Calculated properties

crystal & space group & theory & result \\
\hline
IrPTe & P213 & HISS & electron effective mass m* 0.56 m_0 \\
Zr2Ta2WC5 (zirconium tantalum tungsten carbide) & C2/m & DFT-PBEsol & ΔHf -0.64 eV per atom \\